Simulation summary

Sc2IrO5 in Cc; HSE; max. atomic moment 0.30 Bohr magnetons; saturation magnetization 0.00 T; energy gain of the FM state over the most stable alternative spin configuration -15 meV per magnetic atom